Computed values

hydroxylated monoclinic ZrO2(-111), with 4.5 bridging OH per nm², S atom (bonded to 2 H, and to Zr of the surface; donating an H bond to O) of intact adsorbed H2S, coverage 0.75 per nm² / PBEsol ΔSCF on r2SCAN+rVV10 geometries (remark: its lab check passed, but had no case like this; at best metastable, as a reacted form is lower) / E_B(S 2p3/2) (adsorbate-free surface E_vac = 0, calibrated to one experimental line): 168.61 eV